Computed values

HSE06 predicts that a nearest-neighbor $\mathrm{Vac_{Si}}$–$\mathrm{H_{i}}$ pair in 3C-carborundum (F$\bar{4}$3m) (3C polytype, charge -1, spin 1, about C3v symmetry, nucleus: C with 3 Si at 1.83 Å, with the most spin, mean of 3 alike) has a principal ¹³C hyperfine coupling constant of smallest magnitude of 38.0 MHz, an intermediate-magnitude principal value of the ¹³C hyperfine tensor of 38.8 MHz, a largest-magnitude principal value of the ¹³C hyperfine tensor of 108 MHz and a core-polarization contribution to the ¹³C isotropic hyperfine coupling constant of -26.5 MHz.
HSE06 gives the point defect $\mathrm{Cu_{C}}$ in cubic diamond (carbon) (charge +1, spin 1, about C3v symmetry, nucleus: C with 4 C at 1.49 to 1.56 Å, 2.57 Å from the atom with the most spin, mean of 6 alike) a principal ¹³C hyperfine coupling constant of smallest magnitude of -2.77 MHz, an intermediate-magnitude principal value of the ¹³C hyperfine tensor of -6.07 MHz, a largest-magnitude principal value of the ¹³C hyperfine tensor of -7.20 MHz and a core-polarization contribution to the ¹³C isotropic hyperfine coupling constant of -0.18 MHz.